Calculated properties

rutile tin dioxide (P4_2/mnm), Cr replacing Sn (Cr_Sn), charge -1, spin 3/2, about D2h symmetry, nucleus: Sn with 6 O at 2.04 to 2.09 Å, 3.68 Å from the atom with the most spin, mean of 4 alike | DD-PBE0 on HSE06 geometries (remark: the isotropic part lacks core polarization) | a_iso(¹¹⁹Sn): -19.0 MHz | anisotropic ¹¹⁹Sn hyperfine coupling constant b (A∥ = a + 2b): -1.08 MHz